We ran MACE-MPA-0 (machine-learned potential) on δ-Al3Ni2 (remark: without LO-TO splitting) and found that its top optical phonon is 361 cm⁻¹.
We ran r²SCAN+rVV10 on InScSeTe2 (R-3m) (on the lattice of BiScSeTe2) (remark: without LO-TO splitting) and found that its top optical phonon is 244 cm⁻¹.
We ran rVV10 on Zr2SSe3 (Pm, monoclinic) (remark: without LO-TO splitting) and found that its top optical phonon is 289 cm⁻¹.
We ran LDA on Pb3Sn3SeS5 (Cm, monoclinic) and found that its volume is 25.0 Å³ per atom.
We ran r2SCAN on AgZnBi (C2/m) and found that its density of states within about 0.2 eV of the Fermi level is 0.246 states/eV per atom.
When Co4Ga3Ge (P4/mmm) is calculated with SevenNet-l3i5 (machine-learned potential) (remark: without LO-TO splitting), the top optical phonon is 234 cm⁻¹.
We ran PBEsol on PbPtS2Se2 (Imm2, orthorhombic) and found that its volume is 25.0 Å³ per atom.
We ran r²SCAN+rVV10 on LaSi2NbO8 (I-4) and found that its volume is 10.6 Å³ per atom.
We ran PBEsol on LaTiAlGe2 (I-4m2) and found that its bulk modulus is 93 GPa.
We ran PET-OMat-S (machine-learned potential) on MgRhSb (F-43m) and found that its shear modulus (Hill average) is 32.72 GPa, its Young's modulus (Hill average) is 87.68 GPa, its elastic constant C11 is 129.8 GPa, its elastic constant C12 is 71.88 GPa, its elastic constant C44 is 35.53 GPa and its Poisson's ratio (Hill average) is 0.340.
When Ta2Si3C5 (P3m1, trigonal) is calculated with HSE06, the density of states within about 0.2 eV of the Fermi level is 0.241 states/eV per atom.
When KMgTlF4 (I4mm, tetragonal) is calculated with r2SCAN (remark: without LO-TO splitting), the top optical phonon is 465 cm⁻¹.
We ran PBEsol on CoGa2Se4 (I-42m, tetragonal) ((001) biaxial strain, ε = -0.75%) and found that its highest zone-centre vibration of the computed cell is 277.6 cm⁻¹, its largest spin moment on one atom is 2.024 μB, its energy relative to the unstrained cell is 0.587 meV/atom and its mean in-plane stress, positive in tension is -0.559 GPa.
When Y2ZrScSn4 (Cm) is calculated with HSE06, the calculated band gap is 0.00 eV.
We ran PBEsol on Ba2PtZn (Amm2) and found that its bulk modulus is 24 GPa.
When TiGe (P4/mmm, tetragonal) is calculated with rev-vdW-DF2 (remark: doubtful: it includes the strain energy of another functional's geometry), the energy of formation is -0.03 eV per atom.
We ran PBEsol on Cu2CaSiSe4 (I-42m, tetragonal) (remark: without LO-TO splitting) and found that its top optical phonon is 407 cm⁻¹.
We ran PET-OMat-S (machine-learned potential) on Ti3Ge (Cmcm, orthorhombic) and found that its bulk modulus is 120 GPa.
We ran LDA on Nb2Te (P4/nmm) and found that its density of states within about 0.4 eV of the Fermi level is 0.691 states/eV per atom.
When MgBeSi2P4 (I-4, tetragonal) is calculated with PBEsol, the calculated band gap is 1.15 eV.
We ran HSE06 on Zr3V3C5N (P4/mmm, tetragonal) (remark: doubtful) and found that its energy of formation is -0.70 eV per atom.
When stannite Cu2HgGeTe4 (I-42m) is calculated with BEEF-vdW, the volume is 30.5 Å³ per atom.
We ran LDA on thortveitite-type Sc2Ge2O7 and found that its calculated band gap is 4.54 eV.
We ran r²SCAN+D4 on CsRb4AgO2Te (P4/mmm, tetragonal) and found that its volume is 34.9 Å³ per atom.
We ran PBEsol on Sc3NiGa2Al3 (P-62m, hexagonal) and found that its resistivity at 300 K is 29.4 μΩ cm.
When Nb2CSb MAX phase (P63/mmc) is calculated with r2SCAN, the energy of formation is -0.51 eV per atom.
We ran PBEsol on HSE06 bands+SOC on ScInN2 (C2/m, monoclinic) (uniaxially strained by +2.4% along [001]) and found that its electron mobility at 300 K (mean over directions) is 532.9 cm²/(V s), its electron mobility at 300 K (along the stress) is 544.3 cm²/(V s) and its electron mobility at 300 K (across the stress, on average) is 527.1 cm²/(V s).
When Ag2ZnSiSTe3 (Cm, monoclinic) (in the Ag2CdSiSTe3 lattice) is calculated with PBEsol+U (remark: doubtful: the gap is so narrow that the bands may be crossed or inverted), the calculated smallest direct gap is 0.121 eV.
We ran vdW-DF-C09 on WSiO4 (I41md, tetragonal) (in the RuWO4 lattice) and found that its density of states within about 0.4 eV of the Fermi level is 0.595 states/eV per atom.
We ran r2SCAN on MgCd5S6 (Cm, monoclinic) (ε_biax = -3.6% in the (010) plane, all other strains zero) and found that its lowest optical phonon at the zone centre (negative if imaginary) is 32.45 cm⁻¹, its mean electronic relative permittivity is 5.121 and its long-wavelength refractive index (mean over directions) is 2.263.
We ran AM05 on ScCdGaAl (Pmmm, orthorhombic) (in the ScZnGaAl lattice) and found that its density of states within about 0.2 eV of the Fermi level is 0.299 states/eV per atom and its mean Fermi velocity is 7.610 10⁵ m/s.
We ran r2SCAN on InBiO4 (Cmcm) (remark: without LO-TO splitting) and found that its top optical phonon is 674 cm⁻¹.